Relaxed structures from a DFT study of La on Zr's site next to interstitial H in ZrSiO4 (I41/amd)

They can include metastable forms and reference structures, such as a clean host or a free molecule. Learned potentials proposed many of the starting structures, and made any amorphous part.

A periodic cell (HLaO120Si30Zr29, charge -2), relaxed in HSEsol:
181
Lattice="-9.8606 3.2869 -8.9047 3.2869 9.8606 8.9047 9.8606 -3.2869 -8.9047" pbc="T T T"
O -0.022 1.024 -15.944
O 1.301 3.287 -14.236
O 1.214 -0.033 -13.757
Zr 3.305 -0.005 -13.342
Si 0.004 3.284 -13.303
O -3.328 2.068 -12.922
O 3.346 2.061 -12.897
O -0.006 2.066 -12.233
O -0.007 4.503 -12.233
Si -3.299 3.288 -11.867
Si 3.302 3.284 -11.85
O 2.078 -0.007 -11.462
O 2.08 6.566 -11.459
O 4.509 -0.021 -11.448
O -4.504 3.292 -10.79
O -2.084 3.284 -10.802
O 2.079 3.283 -10.798
O 4.504 3.278 -10.774
Si 3.29 -0.011 -10.393
Zr -6.585 3.297 -10.386
Zr -0.004 3.284 -10.375
Si 3.29 6.565 -10.391
O 6.552 -1.211 -9.974
O 0 1.202 -9.961
O 6.543 1.214 -9.975
O 0.009 5.361 -9.959
O -3.296 1.235 -9.332
O 3.252 1.204 -9.331
O 3.291 5.341 -9.337
O -3.23 5.362 -9.336
O 3.296 7.76 -9.313
Si 6.487 0.001 -8.905
Zr -3.292 3.306 -8.905
Zr 3.289 3.267 -8.906
Si 0.013 6.577 -8.904
O -7.784 3.316 -8.493
O -5.365 3.291 -8.479
O -1.211 3.283 -8.489
O 1.211 3.282 -8.484
O 5.355 3.278 -8.477
O 5.244 -0.006 -7.878
O 1.188 -0.016 -7.83
O 7.603 0.006 -7.77
O -1.187 6.583 -7.829
O 1.224 6.569 -7.84
O 5.367 6.559 -7.834
Zr 3.251 -0.011 -7.419
Si -6.58 3.295 -7.412
Si -0.002 3.284 -7.416
Si 6.567 3.296 -7.413
Zr 3.295 6.532 -7.431
Zr -3.255 6.582 -7.425
O -3.293 2.104 -7.011
O 3.294 2.059 -7.014
O -3.276 4.511 -7.004
O 3.311 4.47 -7.023
O 3.293 8.515 -6.951
O -0.005 2.068 -6.359
O -0.004 4.502 -6.361
O -0.003 8.646 -6.354
O 6.562 -2.089 -6.34
O 6.565 2.091 -6.338
O -6.531 4.476 -6.309
O 6.576 4.505 -6.344
Zr 6.571 0.001 -5.928
Si -3.291 3.304 -5.932
Si 3.302 3.268 -5.948
Zr -6.517 6.567 -5.875
Zr 0.018 6.572 -5.933
Zr 6.573 6.577 -5.934
Si 3.291 9.75 -5.924
O 2.064 -0.006 -5.516
O 4.486 -0.007 -5.523
O 2.083 6.522 -5.517
O 4.51 6.525 -5.509
O -4.456 6.565 -5.521
O -2.047 6.596 -5.505
O 8.59 -0.003 -5.369
O -4.488 3.284 -4.853
O -2.076 3.296 -4.878
O 2.085 3.279 -4.91
O 4.504 3.281 -4.868
O 8.652 3.319 -4.856
O -2.078 9.853 -4.865
O 2.082 9.817 -4.848
Si 3.281 -0.006 -4.454
Si 3.293 6.552 -4.452
Zr 0.003 9.864 -4.454
Zr -0.004 3.286 -4.443
Zr 6.581 3.286 -4.445
Si -3.259 6.581 -4.443
O 0.04 7.802 -4.058
O -0.02 1.182 -4.049
O 6.535 1.219 -4.019
O -0.018 5.39 -4.048
O 6.586 5.364 -4.033
O -6.511 7.796 -3.992
O 6.562 7.781 -4.037
O -3.271 1.217 -3.368
O 3.283 1.205 -3.389
O -3.259 5.373 -3.373
O 3.288 5.351 -3.377
O 9.819 5.37 -3.399
O -3.317 7.798 -3.387
O 3.293 7.768 -3.388
Zr 3.285 3.28 -2.982
Zr 9.863 3.29 -2.965
Si -0.008 6.599 -2.977
Si 6.572 6.573 -2.966
Zr -3.289 9.864 -2.967
Zr 3.289 9.854 -2.963
Zr -3.206 3.291 -2.949
O 1.212 3.286 -2.715
O -1.152 3.286 -2.598
O 5.383 3.299 -2.557
O 7.796 3.28 -2.564
O -5.36 9.876 -2.554
O -1.215 9.86 -2.554
O 1.209 9.874 -2.551
O -1.243 6.725 -1.953
O 1.206 -0.025 -1.918
O 1.209 6.592 -1.915
O 5.36 6.568 -1.899
O 7.782 6.589 -1.899
Si 0.137 3.288 -1.453
Si 6.593 3.292 -1.489
Zr -3.279 6.579 -1.48
Zr 3.278 6.556 -1.485
Zr 9.862 6.576 -1.49
Si -0.004 9.873 -1.486
O 3.36 2.069 -1.085
O 3.357 4.5 -1.079
O 9.848 4.491 -1.08
O 3.276 8.642 -1.069
O -3.308 8.663 -1.075
O -3.287 11.08 -1.065
O -0.286 1.907 -0.628
H 1.398 3.293 -0.571
O -0.294 4.667 -0.628
O 6.635 4.511 -0.434
O 6.534 8.638 -0.421
O 0.004 8.677 -0.41
Si 3.345 3.283 -0.003
Zr -0.031 6.577 -0.022
Zr 6.567 6.573 -0.002
Zr 13.113 6.571 -0.019
Si -3.29 9.866 -0.001
Si 3.271 9.85 0.002
O 2.076 6.54 0.406
O 11.04 6.519 0.4
O -2.103 6.633 0.405
O 4.495 6.57 0.419
O 8.634 6.588 0.42
O 4.647 3.291 0.981
O -2.081 9.874 1.066
O 2.063 9.871 1.068
O 2.352 3.268 1.256
La 0.054 3.287 1.42
Si 3.28 6.56 1.485
Si 9.848 6.569 1.483
Zr -0.008 9.904 1.476
O 6.58 5.367 1.9
O -0.01 5.55 1.862
O 6.561 7.78 1.901
O -0.011 7.92 1.951
O 3.261 7.786 2.537
O -3.307 11.93 2.547
O 3.324 5.377 2.587
Si 6.574 6.573 2.97
Si -0.001 6.685 2.976
Zr 3.271 9.859 2.972
O -1.224 9.924 3.392
O 1.204 9.894 3.392
O 1.209 6.613 4.05
O 5.367 6.589 4.041
Zr 3.289 6.572 4.451
Si -0.01 9.882 4.455
O 3.306 8.635 4.84
O 6.577 8.648 5.524
Si 3.273 9.835 5.927
O 2.039 9.712 6.952
